Within r2SCAN+rVV10, Ca2Ag5Zn5 (space group Cmmm) is found to have a formation energy of -0.20 eV per atom.

Within r²SCAN, Zn4Se3S (space group I-42m) is found to have a formation energy of -0.88 eV per atom.

Within r²SCAN, SrHf15Ge16 (space group Cm) (spin-paired calculation) is found to have a formation energy of -0.63 eV per atom.

Within r²SCAN, Zr15O29(TeO3) (space group P1) is found to have a formation energy of -3.56 eV per atom.

Li2HgSiO4 (space group I-42m) was studied in r²SCAN, where its formation energy equals -2.13 eV per atom.

Ca2GaAlO5 (space group Ima2) was studied in r²SCAN, where its formation energy equals -2.96 eV per atom.

Within r²SCAN, KLiTiO3 (space group Cmcm) is found to have a formation energy of -2.76 eV per atom.

Within r2SCAN+rVV10, InPb2Sb (space group I-42d) is found to have a formation energy of 0.13 eV per atom.